Calculated properties

We ran rVV10 on Pt2GeSi in Pmc21 (uniaxial strain ∥ [100]: +1.6%, transverse dimensions constant) and found that its DOS within ~0.2 eV of E_F is 0.242 states/eV per atom.
When Sn3Sb in Pmmm is calculated with DFT (PBEsol), the DOS within ~0.2 eV of E_F is 0.542 states/eV per atom.
We ran r²SCAN+D3(BJ) on BiS2 in P-3m1 and found that its DOS within ~0.2 eV of E_F is 0.724 states/eV per atom, its mean Fermi velocity ⟨v_F⟩ is 4.919 10⁵ m/s and its structural energy difference relative to the C2/m form is 282.6 meV per atom.
When a sheet of VSnS4 is calculated with DFT (PBE), the DOS within ~0.2 eV of E_F is 0.419 states/eV per atom, the electron spin polarization in an energy window around E_F is 62.94 % and the maximum site-projected spin moment is 0.740 Bohr magnetons.